[r2SCAN] Ba2YBiO6 (space group R-3): magnetic moment = 0.00 μB per atom